According to PET-MAD, Hf2Zr3N6 (C2/m) (temperature: 2400) has a mean linear thermal expansion from 300 K to 2400 K in dynamics under a universal potential of 9.6 10⁻⁶/K and a largest less least expansion among the cell's axes, from 300 K to 2400 K, in dynamics under a universal potential of 0.9 10⁻⁶/K.